DFT results

* wurtzite gallium(III) nitride, Cd–Si complex ($\mathrm{Cd_{Ga}}$–$\mathrm{Si_{Ga}}$), defect charge 0, C1 point symmetry: DFT (r2SCAN) (remark: the defect has a further local mode, which wasn't calculated) average distance between the defect Si atom and 4 neighboring N atoms 1.772 Å, total spin moment m$_{spin}$ 0 Bohr magnetons